Simulation summary

Si-I, Cr–B complex (Cr_{i}–B_{Si}), charge 0, C3v symmetry, atom: the defect's B, with 4 Si and 1 Cr as neighbours by DFT-r2SCAN (remark: further local modes may be missing) => Einstein wavenumber ν̃_E in the stiffest direction with the remaining atoms held fixed 644 cm⁻¹, Einstein wavenumber along the intermediate principal axis (all other atoms fixed) 457 cm⁻¹, ν̃_E (softest axis, all other atoms fixed) 452 cm⁻¹